{"formula": "Ca4Sb2S", "sg": "I-42d", "xc": "HSE06", "a-axis lattice constant [Å]": 9.154, "unit-cell edge length c [Å]": 9.526, "ρ [g/cm³]": 3.627, "mean distance to the closest neighbouring atom [Å]": 2.976, "minimum distance from S to its nearest neighbors [Å]": 2.940, "longest S–X distance (X = first-shell neighbor) [Å]": 2.940}
{"formula": "InGa4As3Sb2", "sg": "R3m, No. 160", "xc": "r2SCAN", "a-axis lattice constant [Å]": 4.207, "unit-cell edge length c [Å]": 51.57, "ρ [g/cm³]": 5.433, "mean distance to the closest neighbouring atom [Å]": 2.532}
{"formula": "Ta2MoTe6", "sg": "C2/m, No. 12", "xc": "r2SCAN+rVV10", "a-axis lattice constant [Å]": 17.70, "unit cell dimension b [Å]": 3.656, "unit-cell edge length c [Å]": 8.148, "ρ [g/cm³]": 8.322, "mean distance to the closest neighbouring atom [Å]": 2.723, "angle between the a and c axes of the conventional cell [deg]": 112.2}
{"formula": "Ba2MnTeO6", "sg": "I4/mmm, No. 139", "xc": "r2SCAN", "remark": "not the ground state", "a-axis lattice constant [Å]": 5.814, "unit-cell edge length c [Å]": 8.225, "ρ [g/cm³]": 6.607, "mean distance to the closest neighbouring atom [Å]": 2.160}